Pd$_{4}$BiP (space group Cm, no. 8); HISS (remark: doubtful: the cell and its end members may not have kept one structure); energy of mixing ΔE$_{mix}$ (reference states: Pd$_{2}$P and Pd$_{2}$Bi, both in space group Cmc21) 14.93 meV per atom